{"compound": "4H-SiC", "system": "C_i-H_i, lowest-energy configuration for each charge state", "method": "DFT-r2SCAN", "remark": "not checked against measurements", "relaxation volume in charge state 0 [Å3]": 14.7, "slope of the defect formation energy versus biaxial strain in the (001) plane (tensile positive) for charge state 0 [meV/%]": -408, "lowest slope of formation energy vs. tensile strain among defect orientations, uniaxial stress along [100], charge 0 [meV/%]": -219, "strain derivative of the defect formation energy for uniaxial stress along [100] (tensile strain positive), charge state 0, maximum over defect orientations [meV/%]": -51}
{"compound": "amorphous HfO2 surface bearing 6.7 OH groups per nm²", "system": "reaction OH* + imidazole → N2C3H3* + H2O, 1.19 nm² supercell, gas pressure 10 Pa", "method": "transition-state theory on optB88-vdW//r2SCAN+rVV10", "remark": "r2SCAN+rVV10 missed its lab check on sticking probabilities; an upper limit; one patch of a glass that a learned potential made; other bonds change too; the product can fall back, so it assumes a further step that takes 1 s; with estimated vibrations", "log₁₀ of the net reaction rate per surface site (s⁻¹) at 150 °C, side reactions ignored": -6.5, "log₁₀ of the net reaction rate per surface site (s⁻¹) at 250 °C, side reactions ignored": -2.1, "log₁₀ of the net reaction rate per surface site (s⁻¹) at 350 °C, side reactions ignored": -0.8, "log₁₀ of the net reaction rate per surface site (s⁻¹) at 450 °C, side reactions ignored": -0.1}
{"compound": "a-In-Zn-O (cation ratio In:Zn = 1:1)", "system": "O atom (bonded to 2 In and 1 Zn; 3.42 Å from the defect) at an O vacancy holding one H (charge -1; as H on metal; the missing O was bonded to 4 In; nearest metals In at 1.9 Å, In at 2.1 Å, In at 2.3 Å, In at 2.6 Å and Zn at 3.1 Å)", "method": "HSE06 on r2SCAN geometries", "remark": "such values missed their lab check; a learned potential made the glass; it may ionize in a larger cell; metals trap two of the electrons, and in HSE06 such forms are almost never as stable as charge +1", "¹⁷O C_Q [MHz]": 3.22}
{"compound": "TaF5 adsorbed on the clean RuAl(110) surface", "system": "coverage 1.00 × 10¹⁴ cm⁻², molecular state", "method": "vdW-DF2", "minimum Ta-Ru distance between adsorbate Ta and surface Ru [angstrom]": 2.83}
{"compound": "COH(a) → OH(a) + C(a) on the ruthenium (0001) surface", "method": "optB88-vdW//rev-vdW-DF2", "remark": "the same calculation in rev-vdW-DF2 missed its lab check", "transition-state energy relative to the adsorbed reactant [eV]": 1.13}
{"compound": "surface-bound N(CH3)2 on the mixed Al/Ir-terminated (110) plane of IrAl", "system": "periodic surface cell of 1.02 square nanometres", "method": "RPBE//rev-vdW-DF2", "remark": "not checked against measurements", "coverage-dependent average formation energy per adsorbate, θ = 1.0 nm⁻², relative to CH4, NH3 and H2 in the gas phase [eV]": 2.59, "coverage-dependent average formation energy per adsorbate, θ = 2.0 nm⁻², relative to CH4, NH3 and H2 in the gas phase [eV]": 2.57, "coverage-dependent average formation energy per adsorbate, θ = 2.9 nm⁻², relative to CH4, NH3 and H2 in the gas phase [eV]": 2.64, "coverage-dependent average formation energy per adsorbate, θ = 3.9 nm⁻², relative to CH4, NH3 and H2 in the gas phase [eV]": 2.66, "coverage-dependent average formation energy per adsorbate, θ = 4.9 nm⁻², relative to CH4, NH3 and H2 in the gas phase [eV]": 3.12, "coverage-dependent average formation energy per adsorbate, θ = 5.9 nm⁻², relative to CH4, NH3 and H2 in the gas phase [eV]": 3.57}
{"compound": "a-Ga-Zn-O (cation ratio Ga:Zn = 1:2)", "system": "O atom (bonded to 4 Zn; 2.68 Å from the defect) at an O vacancy holding two H (charge 0; as two H on metals; the missing O was bonded to 1 Ga and 3 Zn; nearest metals Zn at 1.6 Å, Ga at 1.9 Å, Zn at 1.9 Å, Zn at 3.0 Å and Zn at 3.2 Å)", "method": "LAK on r2SCAN geometries", "remark": "such values missed their lab check; a learned potential made the glass", "¹⁷O C_Q [MHz]": 2.86}
{"compound": "Al3Zr", "space_group": "I4/mmm, tetragonal", "system": "Si_Al, Al 4d site, D0_23 structure", "method": "DFT-r2SCAN", "defect relaxation volume (200-site supercell) [Å3]": -3.8, "nearest defect atom–Al distance [angstrom]": 2.82, "Q_Bader(Si), defect atom [e]": -1.49}
{"compound": "(101) surface of α-cristobalite SiO2 with 4.9 Q³ silanols/nm²", "system": "band of the rock of CH3 bonded to C (mixed with the skeletal bend at C bonded to three C and N; the 4th highest in wavenumber of 4 such; one mode per cell) at the reacting site after the step O-H* + Mo(NtBu)2(NMe2)2 → O-Mo(NtBu)2(NMe2)* + HNMe2, slab model with a cell area of 1.6 nm²", "method": "rev-vdW-DF2", "remark": "not checked against measurements; the product may have lower forms; less sure, as it couples to atoms that were held", "infrared intensity per cell for polarization perpendicular to the surface [km/mol]": 0.1}
{"compound": "single gas-phase pair of neutral Sr and W atoms", "system": "spin treatment: unrestricted, state: lowest found", "method": "scalar-relativistic CCSD(T)", "remark": "unlike r2SCAN's", "difference between the numbers of majority- and minority-spin electrons at 1.5 Å": 2, "difference between the numbers of majority- and minority-spin electrons at 1.6 Å": 2, "difference between the numbers of majority- and minority-spin electrons at 1.8 Å": 2, "difference between the numbers of majority- and minority-spin electrons at 2 Å": 2, "difference between the numbers of majority- and minority-spin electrons at 2.4 Å": 6}
{"compound": "F-substituted m-ZrO2(-111), initially bare, with 6.8 O per nm² removed and 2 F added for each", "system": "in-plane supercell area: 1.33 nm2", "method": "r2SCAN+rVV10", "ΔE_vac vs. the unmodified surface (referenced to the potential deep in the slab) [eV]": 2.20}
{"compound": "CH2C(CH2)O adsorbed on Cu(111)", "method": "RPBE//rev-vdW-DF2", "remark": "the same calculation in rev-vdW-DF2 missed its lab check", "formation energy (gas-phase references: CH4, H2O, H2) [eV]": 5.10}
{"compound": "MgO", "space_group": "Fm-3m, cubic", "system": "(210) cleavage, cleaved between atomic layers 0.94 Å apart, each surface terminated by both Mg and O", "method": "DFT-r2SCAN", "remark": "on a k-mesh that may miss the band edges", "computed band-gap energy at an unrelaxed cleavage opening of 1.05 Å [eV]": 4.08, "computed band-gap energy at an unrelaxed cleavage opening of 1.4 Å [eV]": 3.61, "computed band-gap energy at an unrelaxed cleavage opening of 1.9 Å [eV]": 3.16, "computed band-gap energy at an unrelaxed cleavage opening of 2.6 Å [eV]": 2.85, "computed band-gap energy at an unrelaxed cleavage opening of 3.6 Å [eV]": 2.78}
{"compound": "the gas-phase dissociative electron attachment e⁻ + Te2 → Te⁻ + Te", "system": "parent molecule: ditellurium", "method": "ωB97M-V//ωB97X-D3(BJ)", "remark": "not checked against measurements", "thermodynamic threshold energy at 0 K [eV]": 0.25}
{"compound": "a-InGaZnO4", "system": "In atom (with a share of the trapped electrons; neighbours O at 2.08, 2.21, 2.29 and 2.58 Å; nearest metal Ga at 2.59 Å; 3.55 Å from the defect) at interstitial H (charge -1; as a hydroxyl; nearest metals Zn at 2.4 Å, Zn at 2.5 Å, Ga at 2.5 Å, Ga at 2.5 Å and In at 2.8 Å)", "method": "LAK ΔSCF on r2SCAN geometries", "remark": "not checked against measurements; a learned potential made the glass; metals trap two of the electrons, and in HSE06 such forms are almost never as stable as charge +1; without the cell's charged background, about 0.2 eV higher per unit of positive charge", "In 3d XPS binding energy shift vs. the mean over In atoms in the defect-free film [eV]": -0.10}
{"compound": "reaction Ti(N(CH3)2)2Cl* + AlH3Cl* → TiH(N(CH3)2)2Cl* + AlH2Cl* on Al-terminated Al3Ti(110)", "method": "optB88-vdW//rev-vdW-DF2", "remark": "this method puts whole depositions too far uphill", "reaction energy relative to isolated adsorbed species, without coadsorbate interactions [eV]": -0.39}
{"compound": "a-InGaZnO (In:Ga:Zn = 10:1:1)", "system": "In atom (bonded to 6 O at 2.07 to 2.63 Å), quenched sample no. 3, free of defects", "method": "HSE06 on r2SCAN geometries", "remark": "such values missed their lab check, which had only other elements; a learned potential made the glass; the sign means little, as η is near 1", "QCC C_Q for In-115 [MHz]": -273}
{"compound": "single gas-phase pair of neutral Be and Hf atoms", "system": "energies in the center-of-mass system, collision at zero impact parameter, lowest state found", "method": "scalar-relativistic PBE0", "remark": "not checked against measurements", "r_min(E = 300 eV) [angstrom]": 0.574, "r_min(E = 1000 eV) [angstrom]": 0.383, "r_min(E = 3000 eV) [angstrom]": 0.2451}
{"compound": "single gas-phase pair of neutral Cs and La atoms", "system": "energies in the center-of-mass system, collision at zero impact parameter, lowest state found", "method": "scalar-relativistic r2SCAN", "remark": "not checked against measurements", "r_min(E = 300 eV) [angstrom]": 1.038, "r_min(E = 1000 eV) [angstrom]": 0.751, "r_min(E = 3000 eV) [angstrom]": 0.538}
{"compound": "HCN adsorbate on the Si termination of HfSi(210) (axis convention b < c < a)", "method": "r2SCAN+rVV10//rev-vdW-DF2", "remark": "the same calculation in rev-vdW-DF2 missed its lab check on binding energies", "ΔG_ads (harmonic approximation, 200 °C, 10 Pa) [eV]": -0.69, "ΔG_ads (harmonic approximation, 300 °C, 10 Pa) [eV]": -0.43, "ΔG_ads (harmonic approximation, 400 °C, 10 Pa) [eV]": -0.17}
{"compound": "bare molybdenum(110)", "system": "reaction Mo(NMe2)4 → C8H23MoN4* + H* (by C-H scission; Mo(NMe2)4 = tetrakis(dimethylamido)molybdenum) at a full inhibitor layer of butanethiol (bound by BuSH → C4H9S* + ½ H2; 5.9 per nm²), less one molecule per cell,, 1.54 nm² supercell, gas pressure 10 Pa", "method": "transition-state theory on r2SCAN+rVV10", "remark": "not checked against measurements; a higher saddle may lie on the way; an unconfirmed saddle; its electronic state is in doubt; with estimated vibrations", "Arrhenius parameter E_a for the rate constant from the adsorbed state at 250 °C [eV]": 3.12, "log10 A (s⁻¹), reaction from the adsorbed state, 250 °C": 9.4, "log10(k/s⁻¹) from the adsorbed state at 250 °C": -20.7}
{"compound": "Ta(NH2)Cl4* → TaCl4* + NH2* on TaN(10-11) (ε phase, N-term.)", "method": "optB88-vdW//rev-vdW-DF2", "remark": "the same calculation in rev-vdW-DF2 missed its lab check; a bond is so stretched that an adsorbate may be little more than its pieces", "transition-state energy relative to the adsorbed reactant [eV]": 0.23}
{"compound": "Pt2Al3", "space_group": "P-3m1", "system": "randomly placed Pt vacancies, 6.0 per 100 lattice sites, or 15% of the Pt sites", "method": "DFT-PBEsol", "RMS atomic displacement from lattice sites [angstrom]": 0.07, "largest principal strain against the perfect crystal at equal volume (in any cell, uncertain by up to 2 points) [%]": 0.4}
{"compound": "a-InGaZnO (In:Ga:Zn = 2:3:1)", "system": "O atom (bonded to 2 In and 1 Ga at 1.81 to 2.16 Å), quenched sample no. 2, free of defects", "method": "HSE06 on r2SCAN geometries", "remark": "such values missed their lab check; a learned potential made the glass", "¹⁷O C_Q [MHz]": 4.49}
{"compound": "free-standing wurtzite (P6_3mc) ZnO(11-20) slab with 10 cation layers", "system": "1 HCl adsorbed on each surface per 29 Å² cell", "method": "r2SCAN+rVV10", "remark": "not checked against measurements; sensitive to the arrangement of H; the k-mesh can miss a band edge", "IP (average of both sides) [eV]": 7.14, "E_ea averaged over the two sides [eV]": 5.64, "computed band gap (counting any surface states) [eV]": 1.5}
{"compound": "a-InGaZnO (In:Ga:Zn = 4:2:3)", "system": "In atom (neighbours O at 2.04, 2.18, 2.20, 2.24, 2.31 and 2.31 Å; nearest metal Zn at 3.18 Å; 5.31 Å from the defect) at an O vacancy (charge +1; the missing O was bonded to 1 In, 1 Ga and 1 Zn; nearest metals Ga at 1.9 Å, Zn at 2.3 Å, In at 2.6 Å, Zn at 3.0 Å and In at 3.5 Å)", "method": "DFT-r2SCAN", "remark": "a learned potential made the glass; it may ionize in a larger cell; this form is never the stable one in HSE06", "N_s↑ − N_s↓ in the atom's PAW sphere [electrons]": 0.003, "p component of the local spin magnetization in the PAW sphere [electrons]": 0.002, "net spin of d character in the atom's projector augmented-wave sphere [electrons]": 0.001}
{"compound": "the reaction Rh(CH2CHCH2)3* → Rh(CH2CHCH2)2(CH2CHCH)* + H* on Rh(111) precovered with 3.2 CH2CHCH2 per nm²", "system": "1.57 nm² cell", "method": "harmonic transition-state theory on r2SCAN+rVV10//rev-vdW-DF2", "remark": "the same calculation in rev-vdW-DF2 missed its lab check on clean surfaces' barriers; the slab's lower magnetic state isn't used; may be too fast, as any rise to the separated fragments isn't counted", "decadic logarithm of the forward rate coefficient in s⁻¹ at 200 °C": 7.5, "decadic logarithm of the forward rate coefficient in s⁻¹ at 300 °C": 8.4, "decadic logarithm of the forward rate coefficient in s⁻¹ at 400 °C": 9.1, "decadic logarithm of the reactive sticking coefficient at 300 °C in the absence of blocking by the layer": -4.8}
{"compound": "gaseous TaI", "system": "name: tantalum monoiodide", "method": "CCSD(T)//ωB97X-D3(BJ)", "remark": "not checked against measurements; includes a large, rough spin-orbit shift; a ground state's spin is unsure", "adiabatic electron affinity [eV]": 1.90}
{"compound": "interstitial O2 molecule in a-InZnO with In:Zn = 1:2", "system": "at a site beside a void where it rests at charge 0 as a triplet O2 molecule, with O bonded to In at 2.38 Å, and O bonded to In at 2.57 Å", "method": "DFT-r2SCAN", "remark": "a learned potential made the glass; not checked against measurements, and a related check on crystals missed; one site in one model; in a larger cell the conduction band may take its electrons", "(0/2−) thermodynamic transition level below the conduction band edge [eV]": 0.20, "(−/2−) thermodynamic transition level below the conduction band edge [eV]": -0.23}
{"compound": "loss of H⁻ from CHFCl2 on gas-phase electron attachment to leave neutral CFCl2", "method": "r2SCAN-D4//ωB97X-D3(BJ)", "remark": "not checked against measurements", "thermodynamic threshold energy at 0 K [eV]": 3.19}
{"compound": "gaseous MnCl(CO)3", "system": "name: tricarbonylchloromanganese", "method": "B2GP-PLYP-D3(BJ)//ωB97X-D3(BJ)", "remark": "not checked against measurements; the double hybrid and the other functionals disagree; spin-contaminated", "VDE (anion) [eV]": 1.59}
{"compound": "ZnO:S (wurtzite, 4.17% of anion sites substituted)", "system": "no external stress, supercell composition Zn48O46S2, one polar domain", "method": "DFT (LDA)", "remark": "not checked against measurements", "piezoelectric modulus e33 [C/m2]": 1.29, "piezoelectric modulus e31 [C/m2]": -0.66, "piezoelectric modulus e15 [C/m2]": -0.51, "effective piezoelectric stress coefficient e31,f of a clamped film [C/m2]": -1.31}